With PBEsol, we obtain for IrCoCu4Al6 (space group P2/m) a ⟨d⟩ from the Ir site to its 12 NNs of 2.640 Å.